DFT results

Crystal; Space group; Method; Remark; Result
thallium niobate; R3m, rhombohedral; DFT (PBEsol); -; "hole mass (harmonic mean over directions) 0.481 m_e; elastic constant C11 197.0 GPa; elastic constant C12 83.25 GPa; elastic constant C13 57.06 GPa; elastic constant C33 192.5 GPa"
Ca2CdTe5Zn2; I-4m2, tetragonal; DFT (r2SCAN); -; hole mass (harmonic mean over directions) 0.536 m_e
FrInSe2; R-3m, rhombohedral; r2SCAN+D3(BJ)-ATM; -; hole mass (harmonic mean over directions) 0.602 m_e
Ba4HfO8Sn; Cmmm, orthorhombic; DFT (r2SCAN); doubtful; hole mass (harmonic mean over directions) 1.890 m_e
CaNa4Sb2; R-3m, rhombohedral; MS-PBEl; -; hole mass (harmonic mean over directions) 0.513 m_e
Ge2LaO10Sc2Y; C2, monoclinic; DFT (r2SCAN); -; "hole mass (harmonic mean over directions) 1.147 m_e; highest zone-centre vibration of the computed cell 804.0 cm⁻¹"
Br3ClK2O2Os; Fmm2, orthorhombic; DFT (r2SCAN); doubtful; hole mass (harmonic mean over directions) 2.123 m_e
Cu2Ga4As2Se3S; C2; MVS; -; hole mass (harmonic mean over directions) 0.386 m_e
chalcopyrite BeGeN2; -; optPBE-vdW; -; hole mass (harmonic mean over directions) 0.527 m_e
GaIn6P2As5; R3m; DFT (r2SCAN); doubtful: the gap is so narrow that the bands may be inverted; hole mass (harmonic mean over directions) 0.065 m_e
Ga6NP5; Pmm2; v2-sregTM; -; hole mass (harmonic mean over directions) 0.331 m_e
BCNa; P-6m2, hexagonal; DFT (LDA); -; hole mass (harmonic mean over directions) 0.356 m_e